{"compound": "TiN(111) covered by 2/3 ML O + 1/3 ML OH, both on the N sites that continue the bulk lattice", "system": "N atom (in F2N; bonded to 2 F, and to Ti of the surface) of reacted NF3 (split into F2N (on Ti) and F (on Ti)), coverage 1.08 per nm²", "method": "RPBE ΔSCF on r2SCAN+rVV10 geometries", "remark": "its lab check passed, but had no case like this; an idealized termination; other products may be lower", "Fermi-referenced N 1s XPS binding energy calibrated to a single measured peak [eV]": 400.56, "nitrogen 1s core-electron binding energy shift (ΔCEBE) from the same level in the substrate [eV]": 3.34}
{"compound": "H-covered 4H-SiC(0001) with bilayer steps, apart from the reacting sites", "system": "reaction Cl* + H* → HCl(g) (recombinative desorption) at two neighbouring atoms of a step's edge (C-Cl and C-H), 2.62 nm² cell", "method": "rev-vdW-DF2//r2SCAN+rVV10", "remark": "not checked against measurements", "reaction energy to the separated products [eV]": 3.14}
{"compound": "reaction of BCl₃ with SiH₄ to form BCl₂SiH₃ and HCl in the gas phase", "method": "PBE0-D3(BJ)//ωB97X-D3(BJ)", "remark": "not checked against measurements", "heat of reaction ΔH at 298 K [kJ/mol]": 86.8}
{"compound": "a-InGaZnO₄ at a low density of 5.53 g/cm³", "system": "O atom (neighbours Ga at 1.83 Å (which has 4 O), In at 2.03 Å (6 O), In at 2.13 Å (5 O); 3.92 Å from the defect) at interstitial H (charge -1; as H on metal; nearest metals Ga at 1.5 Å, Ga at 2.5 Å, Ga at 2.6 Å, Zn at 3.2 Å and Ga at 3.4 Å)", "method": "DFT (r2SCAN)", "remark": "such values missed their lab check; a learned potential made the glass; usually not the lowest form at this charge; includes a lasting rearrangement of the glass", "¹⁷O quadrupolar coupling constant C_Q [MHz]": 4.40, "asymmetry parameter of the nuclear quadrupole interaction": 0.49}